HfRuCl6 in P-31m; rev-vdW-DF2; lowest Γ-point phonon frequency excluding acoustic modes (imaginary reported as negative) 47.76 cm⁻¹
C9H9ClN2O2 in P-1, +2.4% (001) biaxial strain; r2SCAN+D3(BJ); longest Cl bond length in the first coordination shell 1.748 Å; (001) out-of-plane strain -2.348 %